{"formula": "Cu", "sg": "Fm-3m", "xc": "vdW-DF-cx", "N(E) within ~0.4 eV of EF [states/eV per atom]": 0.271}